DFT results

Compound  Symmetry  System  Method  Remark  Result
Ba2LaRuO6  No. 148  Rb dopant on a Ba site (RbBa), 1 in 6  DFT-r2SCAN  not the ground state  unit-cell edge length a 6.073 angstrom; lattice constant c 14.73 angstrom; mean distance between the dopant and its 9 nearest neighbours 3.047 angstrom; relative variation of the volume per atom -0.075 %
wolframite-type GaTaO4  -  Gd dopant on a Ta site (GdTa), 1 in 4  DFT-PBEsol  -  unit-cell edge length a 4.701 angstrom; unit-cell parameter b 5.592 angstrom; lattice constant c 5.033 angstrom; mean distance between the dopant and its 6 nearest neighbours 2.245 angstrom; relative variation of the volume per atom 3.842 %
RbBaBr3  No. 59  Cs dopant on a Rb site (CsRb), 1 in 6  DFT-HSE06  -  unit-cell edge length a 5.000 angstrom; unit-cell parameter b 7.956 angstrom; lattice constant c 10.48 angstrom; mean distance between the dopant and its 2 nearest neighbours 3.480 angstrom; relative variation of the volume per atom 0.930 %
Ti2Sn3SSe9  P1  Bi substituting for Se (site 6 of 9), 1 in 18  rVV10  -  unit-cell edge length a 3.765 angstrom; unit-cell parameter b 7.101 angstrom; lattice constant c 15.29 angstrom; relative variation of the volume per atom 5.059 %
Pb2CdSeTe2  No. 164  Bi dopant on a Te site (BiTe), 1 in 8  DFT-r2SCAN  -  unit-cell edge length a 4.441 angstrom; lattice constant c 10.79 angstrom; mean distance between the dopant and its 6 nearest neighbours 3.135 angstrom; relative variation of the volume per atom 0.056 %
ordered In0.5Al0.5P0.5Sb0.5  No. 160  -  DFT-r2SCAN  -  unit-cell edge length a 4.235 angstrom; lattice constant c 42.22 angstrom
Sc5Cu4Al  -  (101) thin film, about 13 Å thick ({510} on the underlying cubic axes)  DFT-PBEsol  -  unit-cell edge length a 3.221 angstrom; unit-cell parameter b 16.71 angstrom; nearest-neighbor distance averaged over all atoms 2.709 angstrom; height difference Δz between the highest and lowest atoms 11.75 angstrom
ordered Sn0.5Ge0.25Si0.25  No. 122  -  DFT-HSE06  -  unit-cell edge length a 6.066 angstrom; lattice constant c 12.13 angstrom; mass density 5.032 g/cm^3; nearest-neighbor distance averaged over all atoms 2.616 angstrom; minimum interatomic distance excluding H atoms 2.605 angstrom